DFT results

According to r2SCAN meta-GGA, a Si vacancy near the interface of SiO2 on relaxed Si0.25Ge0.75(001) (1.0 Å into the Si0.25Ge0.75 from interface 1, at a site bonded to 1 Ge + 1 O + 2 Si, Fermi level at the VBM of Si0.25Ge0.75, against Si) (remark: one site in one model; includes a wider rearrangement of the stack; its rebonding leaves an atom further out short of a bond; not checked against measurements) has a defect formation energy E_f for q = +1 of 2.98 eV.